Computed values

InAl2Se3 (C2/m) (on the lattice of InAl2Te3) was studied in r2SCAN+D4, where its calculated lowest direct bandgap equals 1.504 eV.

Within HSE06, Al3 As3 Ga2 Sb2 (Imm2) is found to have a calculated lowest direct bandgap of 1.393 eV.

Pt1 Se6 Sn1 Zr1 (Cm) was studied in r2SCAN, where its calculated lowest direct bandgap equals 1.195 eV.

Within HSE06, Cd3 Mg1 S4 (Pmm2) is found to have a calculated lowest direct bandgap of 2.570 eV.

Within DD-RSH-CAM, Ge1 Li1 Rh1 Ti1 (F-43m) (at the lattice parameters of LiHfRhGe) is found to have a calculated lowest direct bandgap of 1.961 eV.

Within r2SCANh, Cs2 Pd1 Se2 (Immm) (at the lattice parameters of Cs2PdS2) is found to have a calculated lowest direct bandgap of 2.380 eV.

Within HSE06, Ba1 O6 Sc1 Sr1 Ta1 (Cm) is found to have a calculated lowest direct bandgap of 4.843 eV.

Hf4SnS6Se4 (P3m1) was studied in HSEsol, where its calculated lowest direct bandgap equals 2.017 eV.

Ge3 O8 Pb1 (Cmmm) was studied in MN12-SX, where its calculated lowest direct bandgap equals 2.080 eV.

F6 Pb1 Pd1 (R-3) (-1% (0001) biaxial strain) was studied in PBEsol, where its calculated lowest direct bandgap equals 1.861 eV.

Al2 As3 Ga4 P3 (P-4m2) was studied in evGW@r2SCAN, where its calculated lowest direct bandgap equals 2.268 eV.

C2H3CuClN (P21/m) (at the lattice parameters of C2H3AuClN) was studied in HSE06+D3(BJ), where its calculated lowest direct bandgap equals 4.728 eV.

Within HSE06, Hf2SnGeO8 (Cmmm) is found to have a calculated lowest direct bandgap of 3.714 eV.

Within PBEsol, Pb4 S1 Se1 Te2 (R3m) is found to have a calculated lowest direct bandgap of 0.436 eV.

Ba5Bi2OSe (P4/mmm) (on the lattice of Ba5Bi2OTe) was studied in HSE06, where its calculated lowest direct bandgap equals 1.072 eV.

Within HSE06, Ca6 Se8 Zr1 (Fm-3m) is found to have a calculated lowest direct bandgap of 2.540 eV.